Computed values

cubic BaCl2 in Fm-3m, cubic, potassium dopant on a barium site (KBa), 25% K-doped | DFT (r2SCAN) | calculated widest gap near the Fermi level: 5.964 eV | calculated gap between filled and empty levels: 0.000 eV
Pb1 Se1 Sn1 Te1 in R3m, rhombohedral | DFT (PBE) | calculated widest gap near the Fermi level: 0.242 eV | calculated gap between filled and empty levels: 0.242 eV
K1 O4 Sr1 V1 in Pnma, orthorhombic, yttrium dopant on a strontium site (Y_Sr), 1 out of 4 | AM05 | calculated widest gap near the Fermi level: 3.604 eV | calculated gap between filled and empty levels: 0.000 eV
Sc3InN4 in Cmmm | DFT-LDA | calculated widest gap near the Fermi level: 0.652 eV | calculated gap between filled and empty levels: 0.652 eV